- diamond cubic Si, complex of a H interstitial and substitutional Te, charge +1, C3v symmetry, local vibrational mode: the highest of 2, mainly a stretch of Si-H: HSE06 at r2SCAN's lattice harmonic frequency calculated in the 64-atom host supercell with one k-point 1915 cm^-1
- β-Si3N4(0001) with 6.0 NH2/nm² and 6.0 NH/nm², band of the symmetric N-H stretch of hydrogen-bonded NH2 bonded to Si (the higher in wavenumber of 2 such; 2 modes per cell) at the reacting site after the step N-MoF5* + N2H4 → N-MoF4(NHNH2)* + HF (earlier: MoF6 binds at N-H and loses F as HF; one surface proton had also moved), 1.5 nm² supercell: rev-vdW-DF2 (remark: such values missed their lab check in r2SCAN+rVV10; the product may have lower forms) ω_harm (intensity-weighted mean) 3414 cm^-1
- m-HfO2, complex of a N interstitial and a Si-on-Hf substitution, charge +3, C1 symmetry, local vibrational mode: the 2nd highest of 4: RPBE at r2SCAN's lattice (remark: its lab check passed, but had no case like this) harmonic frequency 855 cm^-1
- clean Ge(001)-(2×1) surface, band of the scissor of SiH2 bonded to Ge and Si (mixed with the antisymmetric deformation of SiH3 bonded to Si; one mode per cell) at the reacting site after the step Si2H6(g) → Si2H5* + H* (at neighbouring atoms of two dimers in one row (bare Ge and bare Ge)), 2.6 nm² supercell: rev-vdW-DF2 (remark: the product may have lower forms) harmonic vibrational frequency 877 cm^-1
- 4H-CSi, complex of an O interstitial and an O interstitial, 4H polytype, charge -2, Cs symmetry, local vibrational mode: the only one found about its light atoms, an asymmetric C-O-Si stretch: RPBE at r2SCAN's lattice harmonic frequency 1117 cm^-1
- α-cristobalite SiO2(101) surface with 4.9 single silanol groups per nm², band of the O-H stretch of hydrogen-bonded OH bonded to Si (the higher in wavenumber of 2 such; one mode per cell) at the reacting site after the step O-H* + Hf(MeCp)2Me(OMe) → O-Hf(MeCp)2(OMe)* + CH4, 1.6 nm² supercell: r2SCAN+rVV10 (remark: such values missed their lab check in r2SCAN+rVV10; the product may have lower forms) harmonic vibrational frequency 3520 cm^-1, harmonic wavenumber after deuteration (H → D) 2569 cm^-1
- GaInO4Zn (space group P2/m), complex of a H interstitial and antisite Zn on the Ga sublattice, Ga and Zn ordered in rows, charge 0, Cs symmetry, local vibrational mode: the 3rd highest of 3, a bend or wag of H across its bond to O: PBEsol at r2SCAN's lattice harmonic frequency 828 cm^-1
- monoclinic O2Zr (space group P2_1/c), complex of a H interstitial and a Ta-on-Zr substitution, charge 0, C1 symmetry, local vibrational mode: the highest of 3, mainly a stretch of Ta-H: PBEsol at r2SCAN's lattice harmonic frequency 1730 cm^-1